Computed values

orthorhombic Ni4GeSi (space group Pmmn) | DFT (PBE) | D(E) averaged from about 0.4 eV below to about 0.4 eV above E_F 0.545 states/eV per atom
CaI2 (space group Pnnm), -0.8% uniaxial strain along [010] | DFT-LDA | elastic strain energy 0.141 meV per atom | σ_uniaxial (tensile > 0) -0.147 GPa
tetragonal CdZn4S5 (space group I-4m2) | Stillinger-Weber (force field) | G_Hill 26.16 GPa | E_VRH 70.31 GPa | c11 120.8 GPa | c12 49.04 GPa | c13 58.08 GPa | c33 104.1 GPa
orthorhombic Cu2ZnSnSe4 (space group Pmm2) | PET-OMat-S (machine-learned potential) | total energy with respect to the I-42m-ordered phase 24.23 meV per atom